DFT results

At the DFT (PBE) level, HfTiV2O8 (space group P2, monoclinic) ((001) biaxial strain, ε = +1.6%) (remark: doubtful) shows an energy relative to the unstrained structure of 4.390 meV atom⁻¹.